Relaxed structures from a DFT study of interstitial Ar in In4AsP3 (P-43m)

They can include metastable forms and reference structures, such as a clean host or a free molecule. Learned potentials proposed many of the starting structures, and made any amorphous part.

A periodic cell (ArAs6In24P18, charge +2), relaxed in HSE06:
49
Lattice="-5.9341 -5.9341 5.9341 -5.9341 5.9341 5.9341 -5.9341 0 -11.8683" pbc="T T T"
In -7.282 -1.384 -10.274
P -8.927 -0.089 -8.826
In -7.561 1.472 -7.31
P -9.986 -4.061 -6.348
Ar -7.958 -2.046 -6.08
As -11.785 -0.029 -5.948
As -5.773 0.189 -5.886
P -8.958 3.022 -5.889
In -10.381 1.557 -4.388
In -10.344 -4.415 -3.937
In -6.864 -0.897 -3.798
P -3.001 -0.039 -3.041
P -8.953 0.089 -2.861
P -11.951 2.905 -2.861
P -12.012 -2.952 -2.838
In -13.564 1.173 -1.628
In -10.444 -1.466 -1.454
In -7.447 -4.42 -1.425
In -4.296 -1.54 -1.432
In -7.447 1.611 -1.438
In -10.41 4.336 -1.378
As -5.86 0.046 -0.081
P -8.874 -2.849 -0.046
As -11.915 0.079 0.049
P -8.873 2.996 0.093
In -7.454 -1.344 1.392
In -10.228 -4.246 1.534
In -13.378 -1.482 1.519
In -4.349 1.456 1.487
In -7.361 4.467 1.511
In -10.337 1.547 1.553
P -6.07 -3.017 2.678
P -5.92 2.884 2.893
P -11.879 -2.942 2.965
P -8.905 0.006 2.979
P -14.815 -0.11 3.137
P -11.806 2.956 3.088
In -7.503 -4.423 4.232
In -4.724 -1.689 4.277
In -4.387 4.314 4.261
In -10.35 -1.529 4.417
In -7.383 1.467 4.409
P -8.875 -3.047 5.845
As -11.806 0.013 5.909
P -8.673 3.046 5.957
In -7.376 -1.621 7.277
In -10.273 1.562 7.321
P -8.94 -0.181 8.628
As -11.661 0.173 11.548

A periodic cell (ArAs6In24P18, charge +1, net moment 1 μB), relaxed in HSE06:
49
Lattice="-5.9341 -5.9341 5.9341 -5.9341 5.9341 5.9341 -5.9341 0 -11.8683" pbc="T T T"
P -8.884 0.008 -8.895
In -7.479 1.545 -7.414
P -9.57 -3.611 -6.578
As -5.818 0.195 -5.904
P -8.926 3.009 -5.94
Ar -7.057 -2.745 -5.672
In -10.374 1.557 -4.463
In -10.47 -4.518 -4.393
In -13.385 4.377 -4.381
In -6.884 -0.836 -3.755
P -11.895 -2.972 -2.983
P -2.985 0.008 -2.967
P -5.966 2.989 -2.962
P -8.984 0.118 -2.857
P -11.892 2.923 -2.935
P -5.815 -2.912 -2.772
In -13.465 1.192 -1.826
In -7.475 -4.392 -1.496
In -10.418 -1.519 -1.492
In -10.376 4.457 -1.491
In -7.483 1.634 -1.41
In -4.285 -1.478 -1.344
P -8.873 -2.876 -0.031
As -11.919 0.024 -0.028
As -5.921 0.063 -0.016
P -8.96 3.032 0.065
In -10.25 -4.272 1.543
In -13.385 -1.491 1.497
In -7.455 -1.418 1.458
In -10.387 1.528 1.539
In -4.413 1.529 1.517
In -7.45 4.447 1.537
P -6.024 -2.955 2.863
P -14.845 0.018 2.963
P -8.938 0.004 2.966
P -5.97 2.939 2.958
In -4.529 -1.471 4.296
In -7.431 -4.446 4.376
In -10.383 -1.506 4.425
In -7.455 1.482 4.421
In -4.489 4.401 4.411
P -8.923 -3.029 5.85
As -11.928 -0.018 5.894
As -5.924 -0.009 5.925
As -6.017 5.867 5.922
P -8.861 2.9 6.008
In -7.431 -1.621 7.3
In -10.446 1.487 7.397
P -9.026 -0.222 8.667

A periodic cell (ArAs6In24P18), relaxed in HSE06:
49
Lattice="-5.9341 -5.9341 5.9341 -5.9341 5.9341 5.9341 -5.9341 0 -11.8683" pbc="T T T"
P -8.899 0.012 -8.898
In -10.348 -1.473 -7.422
In -7.454 1.49 -7.41
P -8.886 -2.893 -5.921
As -11.861 0.013 -5.917
As -5.91 0.012 -5.924
P -8.885 2.94 -5.921
In -7.423 -1.475 -4.418
In -10.317 1.492 -4.432
In -10.471 -4.284 -4.301
P -11.771 3.076 -3.051
P -5.926 -2.956 -2.966
P -2.951 -0.001 -2.969
P -11.935 -2.858 -2.858
P -8.873 0.012 -2.945
P -5.839 2.891 -2.871
In -13.235 1.651 -1.607
In -7.418 -4.403 -1.479
In -10.303 -1.467 -1.451
In -4.422 -1.501 -1.523
In -7.435 1.491 -1.457
In -10.311 4.471 -1.479
P -8.863 -2.949 0.032
Ar -14.82 0.022 0.013
As -11.79 0.035 0.028
As -5.919 -0.023 0.013
P -8.889 2.975 0.013
In -10.316 -4.435 1.498
In -7.415 -1.501 1.55
In -1.535 -1.467 1.477
In -10.32 1.525 1.541
In -4.402 1.492 1.482
In -7.442 4.448 1.488
In -13.232 -1.596 1.634
P -5.999 2.89 2.897
P -5.911 -2.955 2.993
P -14.804 0.036 3.025
P -8.887 0 2.995
In -4.54 4.339 4.327
In -7.452 -4.409 4.419
In -10.33 -1.484 4.473
In -7.455 1.498 4.463
As -5.983 -5.898 5.932
P -8.883 -2.958 5.946
As -11.854 0.021 5.947
P -8.909 2.984 5.929
In -7.461 -1.464 7.441
In -10.355 1.532 7.438
P -8.903 0.037 8.869

A periodic cell (ArAs6In24P18, charge -2), relaxed in HSE06:
49
Lattice="-5.9341 -5.9341 5.9341 -5.9341 5.9341 5.9341 -5.9341 0 -11.8683" pbc="T T T"
In -7.48 1.516 -7.497
P -8.754 -2.768 -6.086
As -5.865 0.064 -6.013
P -8.914 2.965 -5.995
As -11.887 0.001 -5.904
As -11.928 -5.828 -5.832
In -7.36 -1.402 -4.474
In -10.308 1.53 -4.467
In -9.588 -3.664 -3.67
P -11.814 3.043 -3.089
P -11.991 -2.919 -2.989
P -8.888 0.028 -2.982
P -2.971 -0.039 -2.999
P -5.816 2.846 -2.922
In -13.256 1.612 -1.634
In -7.445 -4.375 -1.505
In -10.366 -1.522 -1.536
In -4.42 -1.529 -1.522
In -7.462 1.506 -1.501
In -10.327 4.36 -1.49
P -8.865 -2.914 0.037
As -11.828 -0.008 0
As -5.945 -0.027 -0.014
P -8.912 2.906 0.051
Ar -14.962 0.186 0.188
In -1.565 -1.471 1.411
In -10.274 -4.446 1.462
In -10.353 1.462 1.546
In -4.416 1.492 1.457
In -7.448 4.407 1.482
In -13.255 -1.685 1.575
In -7.418 -1.506 1.563
P -3.004 -0.002 2.929
P -5.994 2.877 2.906
P -11.845 2.985 2.941
P -5.961 -2.988 3.016
P -8.906 -0.029 3.011
P -14.667 -0.201 3.13
In -7.472 -4.508 4.445
In -4.452 -1.47 4.414
In -4.678 4.42 4.415
In -10.387 -1.503 4.466
In -7.468 1.485 4.462
P -8.917 -2.969 5.904
P -8.96 2.922 5.945
As -11.88 0.019 5.955
In -7.533 -1.479 7.446
In -10.389 1.485 7.488
P -8.951 0.005 8.926

A periodic cell (ArAs6In24P18, charge -1, net moment 1 μB), relaxed in HSE06:
49
Lattice="-5.9341 -5.9341 5.9341 -5.9341 5.9341 5.9341 -5.9341 0 -11.8683" pbc="T T T"
In -7.482 1.505 -7.442
As -5.934 -0.003 -5.964
P -8.895 -2.894 -5.94
As -11.862 -0.004 -5.91
P -8.901 2.934 -5.941
In -7.431 -1.49 -4.431
In -10.315 1.505 -4.434
In -10.456 -4.252 -4.291
P -11.766 3.074 -3.062
P -8.887 -0.004 -2.962
P -2.952 -0.025 -2.986
P -11.974 -2.853 -2.88
P -5.83 2.856 -2.894
In -13.265 1.671 -1.633
In -7.439 -4.402 -1.505
In -10.318 -1.496 -1.472
In -4.432 -1.505 -1.533
In -7.457 1.484 -1.486
In -10.301 4.446 -1.493
P -8.879 -2.969 0.027
Ar -14.833 0.017 0.004
As -11.82 0.006 0.007
As -5.933 -0.024 -0.002
As -0.046 0.021 0.002
P -8.899 2.957 0.009
In -10.328 -4.482 1.473
In -7.436 -1.5 1.533
In -1.55 -1.492 1.467
In -10.344 1.495 1.516
In -4.409 1.483 1.482
In -7.441 4.438 1.472
In -13.271 -1.638 1.649
P -6.029 2.862 2.891
P -5.942 -2.964 2.98
P -14.817 0.031 3.014
P -8.91 -0.019 2.985
P -2.981 -0.007 2.959
P -11.862 2.969 2.951
In -4.541 4.314 4.295
In -7.457 -4.438 4.418
In -4.434 -1.496 4.426
In -10.358 -1.496 4.457
In -7.468 1.457 4.461
P -8.904 -2.974 5.922
As -11.868 0.025 5.929
P -8.923 2.963 5.909
In -7.504 -1.476 7.422
In -10.37 1.529 7.437
P -8.92 0.038 8.858

A periodic cell (ArAs6In24P18, charge +2), relaxed in DD-RSH-CAM:
49
Lattice="-5.9341 -5.9341 5.9341 -5.9341 5.9341 5.9341 -5.9341 0 -11.8683" pbc="T T T"
In -7.269 -1.371 -10.275
P -8.927 -0.096 -8.823
In -7.569 1.47 -7.307
P -9.983 -4.057 -6.343
Ar -7.959 -2.046 -6.079
As -11.774 -0.028 -5.948
As -5.771 0.19 -5.892
P -8.96 3.027 -5.887
In -10.383 1.563 -4.385
In -10.345 -4.415 -3.928
In -6.863 -0.896 -3.799
P -3.009 -0.045 -3.042
P -8.959 0.085 -2.865
P -11.959 2.904 -2.859
P -12.022 -2.953 -2.834
In -13.57 1.176 -1.63
In -10.45 -1.466 -1.456
In -7.451 -4.423 -1.425
In -4.296 -1.551 -1.432
In -7.454 1.609 -1.441
In -10.414 4.33 -1.378
P -8.871 -2.843 -0.05
As -5.856 0.049 -0.089
As -11.915 0.088 0.048
P -8.871 2.999 0.096
In -7.454 -1.337 1.39
In -10.224 -4.243 1.532
In -13.375 -1.481 1.517
In -4.346 1.453 1.49
In -7.358 4.47 1.513
In -10.334 1.548 1.555
P -6.074 -3.018 2.673
P -5.922 2.88 2.892
P -11.882 -2.946 2.963
P -8.907 0.005 2.983
P -14.815 -0.118 3.139
P -11.813 2.95 3.085
In -7.504 -4.428 4.23
In -4.721 -1.695 4.276
In -4.389 4.314 4.26
In -10.352 -1.534 4.417
In -7.382 1.465 4.412
P -8.875 -3.051 5.845
As -11.801 0.018 5.911
P -8.659 3.053 5.962
In -7.372 -1.622 7.272
In -10.266 1.57 7.322
P -8.94 -0.185 8.622
As -11.655 0.178 11.554

A periodic cell (ArAs6In24P18, charge +1, net moment 1 μB), relaxed in DD-RSH-CAM:
49
Lattice="-5.9341 -5.9341 5.9341 -5.9341 5.9341 5.9341 -5.9341 0 -11.8683" pbc="T T T"
P -8.881 0.009 -8.896
In -7.481 1.547 -7.414
P -9.571 -3.614 -6.581
As -11.855 -0.007 -5.94
As -5.819 0.195 -5.908
P -8.925 3.013 -5.94
Ar -7.058 -2.746 -5.672
In -10.373 1.561 -4.463
In -10.464 -4.513 -4.388
In -13.382 4.376 -4.377
In -6.885 -0.837 -3.755
P -11.897 -2.971 -2.981
P -2.989 0.006 -2.968
P -5.968 2.984 -2.962
P -8.99 0.115 -2.86
P -11.891 2.921 -2.93
P -5.814 -2.914 -2.772
In -13.467 1.191 -1.828
In -7.477 -4.391 -1.498
In -10.42 -1.52 -1.491
In -10.376 4.457 -1.492
In -7.491 1.634 -1.412
In -4.281 -1.482 -1.342
P -8.87 -2.873 -0.032
As -11.92 0.028 -0.028
As -5.92 0.066 -0.022
P -8.963 3.034 0.068
In -10.248 -4.27 1.54
In -13.382 -1.492 1.497
In -7.454 -1.414 1.457
In -10.389 1.528 1.539
In -4.412 1.53 1.518
In -7.451 4.446 1.538
P -6.024 -2.95 2.865
P -14.842 0.016 2.964
P -8.939 0.003 2.966
P -5.97 2.938 2.959
In -4.524 -1.468 4.299
In -7.429 -4.447 4.372
In -10.384 -1.508 4.423
In -7.455 1.481 4.42
In -4.49 4.403 4.412
P -8.924 -3.033 5.846
As -11.929 -0.018 5.893
As -6.015 5.87 5.926
P -8.857 2.896 6.013
In -7.43 -1.625 7.296
In -10.448 1.488 7.4
P -9.028 -0.227 8.661

A periodic cell (ArAs6In24P18), relaxed in DD-RSH-CAM:
49
Lattice="-5.9341 -5.9341 5.9341 -5.9341 5.9341 5.9341 -5.9341 0 -11.8683" pbc="T T T"
P -8.9 0.011 -8.897
In -10.346 -1.474 -7.421
In -7.455 1.491 -7.41
P -8.886 -2.898 -5.921
As -11.86 0.012 -5.916
As -5.911 0.012 -5.924
P -8.885 2.945 -5.922
In -7.425 -1.476 -4.419
In -10.316 1.493 -4.432
In -10.471 -4.284 -4.301
P -11.77 3.078 -3.053
P -5.927 -2.956 -2.967
P -2.951 -0.001 -2.969
P -11.936 -2.857 -2.856
P -8.873 0.011 -2.946
P -5.838 2.89 -2.87
In -13.235 1.651 -1.607
In -7.42 -4.403 -1.48
In -10.302 -1.467 -1.451
In -4.422 -1.502 -1.525
In -7.437 1.491 -1.457
In -10.309 4.471 -1.481
P -8.862 -2.949 0.032
Ar -14.82 0.022 0.012
As -11.792 0.035 0.027
As -5.919 -0.024 0.013
P -8.89 2.975 0.012
In -10.316 -4.435 1.497
In -1.536 -1.467 1.477
In -10.32 1.526 1.542
In -4.4 1.492 1.482
In -7.442 4.448 1.488
In -13.232 -1.596 1.634
In -7.415 -1.502 1.552
P -5.999 2.889 2.896
P -5.909 -2.955 2.994
P -14.804 0.036 3.02
P -8.887 0 2.995
In -4.54 4.339 4.328
In -7.452 -4.408 4.418
In -10.33 -1.484 4.473
In -7.455 1.498 4.464
As -5.981 -5.898 5.932
P -8.882 -2.958 5.946
As -11.854 0.022 5.947
P -8.91 2.985 5.928
In -7.463 -1.463 7.442
In -10.354 1.532 7.44
P -8.904 0.037 8.874

A periodic cell (ArAs6In24P18, charge -2), relaxed in DD-RSH-CAM:
49
Lattice="-5.9341 -5.9341 5.9341 -5.9341 5.9341 5.9341 -5.9341 0 -11.8683" pbc="T T T"
In -7.482 1.514 -7.5
P -8.755 -2.775 -6.086
As -5.865 0.066 -6.014
P -8.916 2.971 -6.002
As -11.885 0.003 -5.899
As -11.914 -5.807 -5.809
In -7.362 -1.402 -4.474
In -10.303 1.535 -4.466
In -9.598 -3.677 -3.684
P -11.816 3.046 -3.094
P -11.992 -2.927 -3
P -8.891 0.026 -2.982
P -2.968 -0.039 -2.997
P -5.814 2.844 -2.923
In -13.254 1.608 -1.637
In -7.448 -4.372 -1.506
In -10.369 -1.527 -1.542
In -4.419 -1.53 -1.522
In -7.466 1.509 -1.504
In -10.329 4.359 -1.492
P -8.865 -2.908 0.037
As -11.827 -0.01 0
As -5.945 -0.024 -0.017
P -8.915 2.908 0.052
Ar -14.954 0.183 0.184
In -1.564 -1.466 1.408
In -10.269 -4.446 1.461
In -10.353 1.462 1.549
In -4.412 1.491 1.458
In -7.447 4.406 1.483
In -13.254 -1.689 1.572
In -7.415 -1.504 1.566
P -3.006 -0.006 2.931
P -5.991 2.876 2.907
P -11.847 2.985 2.94
P -5.961 -2.992 3.019
P -8.906 -0.03 3.014
P -14.669 -0.199 3.123
In -7.467 -4.511 4.45
In -4.456 -1.473 4.418
In -4.686 4.428 4.423
In -10.389 -1.502 4.466
In -7.467 1.486 4.463
P -8.916 -2.97 5.901
P -8.96 2.921 5.947
As -11.882 0.024 5.954
In -7.536 -1.479 7.445
In -10.387 1.483 7.491
P -8.953 0.001 8.932

A periodic cell (ArAs6In24P18, charge -1, net moment 1 μB), relaxed in DD-RSH-CAM:
49
Lattice="-5.9341 -5.9341 5.9341 -5.9341 5.9341 5.9341 -5.9341 0 -11.8683" pbc="T T T"
In -7.483 1.507 -7.442
As -5.937 -0.005 -5.965
P -8.895 -2.897 -5.94
As -11.86 -0.005 -5.909
P -8.9 2.939 -5.941
In -7.432 -1.493 -4.43
In -10.313 1.507 -4.433
In -10.455 -4.251 -4.293
P -11.767 3.076 -3.064
P -8.887 -0.005 -2.963
P -2.953 -0.023 -2.986
P -11.971 -2.852 -2.88
P -5.833 2.857 -2.893
In -13.265 1.672 -1.633
In -7.441 -4.402 -1.507
In -10.314 -1.498 -1.472
In -4.432 -1.504 -1.535
In -7.46 1.484 -1.486
In -10.3 4.445 -1.493
P -8.877 -2.969 0.029
Ar -14.833 0.018 0.003
As -11.822 0.007 0.003
As -5.933 -0.022 -0.002
As -0.044 0.019 0.005
P -8.898 2.957 0.012
In -10.329 -4.481 1.472
In -7.435 -1.499 1.534
In -1.554 -1.494 1.468
In -10.345 1.494 1.515
In -4.407 1.483 1.484
In -7.441 4.44 1.473
In -13.269 -1.634 1.645
P -6.029 2.863 2.892
P -5.943 -2.966 2.98
P -14.818 0.03 3.009
P -8.91 -0.018 2.984
P -2.98 -0.008 2.961
P -11.861 2.967 2.951
In -4.542 4.315 4.297
In -7.456 -4.439 4.418
In -4.434 -1.499 4.425
In -10.359 -1.494 4.456
In -7.467 1.457 4.462
P -8.905 -2.975 5.92
As -11.868 0.027 5.929
P -8.925 2.962 5.907
In -7.505 -1.478 7.422
In -10.367 1.529 7.44
P -8.919 0.036 8.863
